DFT results

Crystal; System; Functional; Remark; Log10 of the permeability in mol/(m s Pa) (that cell's, dilute gas, 25 °C)
amorphous phase of SiO2; one Kr atom, at one cell's bottleneck, in a ring of 7 Si and 7 O atoms, centred 2.11 Å from the nearest atom of the undisturbed glass, closest contact Kr to O 2.77 Å; transition-state theory on r2SCAN+rVV10; "not checked against measurements; a learned potential made the glass; may hold only below about 10^5 Pa; uncertain by an order of magnitude or more"; -39.0
hydrogenated amorphous carbon (a-C:H, 36 at.% H, C96H54 cell); one HCl molecule, at one cell's bottleneck, in a ring of 17 C atoms, centred 1.51 Å from the nearest atom of the undisturbed glass, closest contact H to C 1.92 Å; transition-state theory on r2SCAN+rVV10; "not checked against measurements; the glass is a bond-switching model; may hold only below about 10^4 Pa; for the intact gas, which may also react with the glass; uncertain by an order of magnitude or more; a real film may be far more permeable"; -58.2